Simulation summary

Within r²SCAN, ZnHfN2 (space group P3m1) is found to have a formation energy per atom of -1.17 eV per atom. NiGa4 (space group P3121) was studied in r²SCAN, where its formation energy per atom equals -0.13 eV per atom. Within HSE06, Ag7Cu (space group C2/m) is found to have a formation energy per atom of 0.03 eV per atom. ZrAlMoN3 (space group I4mm) was studied in SCAN (remark: doubtful: it includes the strain energy of another functional's geometry), where its formation energy per atom equals -1.15 eV per atom. CsRbH2 (space group P4/mmm) was studied in AM05, where its formation energy per atom equals -0.09 eV per atom. Within r²SCAN, InGa5BAs7 (space group R3m) is found to have a formation energy per atom of -0.28 eV per atom. Within HSE06, Nb2In (space group Cmcm) is found to have a formation energy per atom of -0.06 eV per atom. Within RPA@r2SCAN, ZrFeRhIn (space group F-43m) is found to have a formation energy per atom of -0.47 eV per atom. CuPdAu7 (space group P-31m) was studied in AM05 (remark: doubtful: it includes the strain energy of another functional's geometry), where its formation energy per atom equals -0.02 eV per atom. Within HSE06, Nb2MoPt (space group P4/mmm) (remark: doubtful: it includes the strain energy of another functional's geometry) is found to have a formation energy per atom of -0.39 eV per atom. LuMoO4 (space group C2/c) was studied in r²SCAN, where its formation energy per atom equals -2.93 eV per atom. Within PBEsol, Hf4Pd4TlInSb2 (space group I-4) is found to have a formation energy per atom of -0.64 eV per atom.